{"formula": "Al2AsIn2P3(11-20) slab", "sg": "P3m1, #156", "case": "t_film = 10.1 Å", "xc": "LDA", "remark": "doubtful: it includes the strain energy of another functional's geometry", "surface energy [J/m2]": 0.77}
{"formula": "CaSe6Sn4(100) slab", "sg": "Cmm2, #35", "case": "t_film = 8.7 Å", "xc": "PBEsol", "surface energy [J/m2]": 0.28}
{"formula": "Cu2SnS3", "sg": "Cmc21", "case": "(100) surface, 11.4 Å film", "xc": "r2SCAN", "surface energy [J/m2]": 0.28}
{"formula": "NiPt3Ta(110) slab", "sg": "C2/c, #15", "case": "t_film = 8.5 Å", "xc": "SOGGA", "remark": "doubtful: it includes the strain energy of another functional's geometry", "surface energy [J/m2]": 2.72}
{"formula": "AuHf2Ta(110) slab", "sg": "P4/mmm, #123", "case": "t_film = 11.8 Å", "xc": "SG4", "remark": "doubtful: it includes the strain energy of another functional's geometry", "surface energy [J/m2]": 2.11}
{"formula": "Co4CuSc5(110) slab", "sg": "P4/mmm, #123", "case": "t_film = 8.7 Å", "xc": "HSE12s", "remark": "doubtful: it includes the strain energy of another functional's geometry", "surface energy [J/m2]": 1.95}
{"formula": "Cs2H4Ni(100) slab", "sg": "I4/mmm, #139", "case": "t_film = 12.2 Å", "xc": "MACE-MPA-0 (machine-learned potential)", "surface energy [J/m2]": 0.26}
{"formula": "InSSc2(11-20) slab", "sg": "R-3m, #166", "case": "t_film = 5.3 Å", "xc": "PBEsol", "surface energy [J/m2]": 1.27}
{"formula": "In2Ga2P3As", "sg": "Cm", "case": "(010) surface, 4.0 Å film", "xc": "HSE06", "surface energy [J/m2]": 0.49}
{"formula": "Ir2InGa", "sg": "P4/mmm", "case": "(110) surface, 12.6 Å film", "xc": "r2SCAN", "surface energy [J/m2]": 1.65}
{"formula": "Ag3Pt(010) slab", "sg": "C2/m, #12", "case": "t_film = 7.1 Å", "xc": "PBEsol", "surface energy [J/m2]": 1.40}
{"formula": "vanadium(II) oxide (VO)", "sg": "P4/nmm, #129", "case": "(001) facet, t_film = 17.9 Å", "xc": "PBEsol", "surface energy [J/m2]": 0.04}
{"formula": "Ge2Mg2Rh3(10-11) slab", "sg": "R-3m, #166", "case": "t_film = 10.9 Å", "xc": "WC", "remark": "doubtful: it includes the strain energy of another functional's geometry", "surface energy [J/m2]": 1.80}
{"formula": "HgLi2Se4Si(100) slab", "sg": "I-42m, #121", "case": "t_film = 5.7 Å", "xc": "r2SCAN", "surface energy [J/m2]": 0.49}
{"formula": "PdScSi(11-20) slab", "sg": "P-6m2, #187", "case": "t_film = 10.6 Å", "xc": "PET-MAD-S 1.6 (machine-learned potential)", "remark": "doubtful: the cells may differ in a second way, such as a distortion that only some of them made, so their differences needn't come from the stated change", "surface energy [J/m2]": 1.75}
{"formula": "Ag2AlCu(110) slab", "sg": "P4mm, #99", "case": "t_film = 8.5 Å", "xc": "HSE06", "remark": "doubtful: it includes the strain energy of another functional's geometry", "surface energy [J/m2]": 1.03}